- wurtzite zinc monoxide, Ca_{Zn} defect, 1 in 18: DFT (PBEsol) onset of strong absorption (10 per μm) 2.377 eV, reflectance at 589 nm 14.44 %, refractive index at 589 nm 2.172, extinction coefficient at 589 nm 0.305, refractive index at 193 nm 2.165, extinction coefficient at 193 nm 0.633
- Ti6GaSi (P-6m2), As_{Si} defect, 1 in 6: DFT (PBEsol) substitution energy -0.07 eV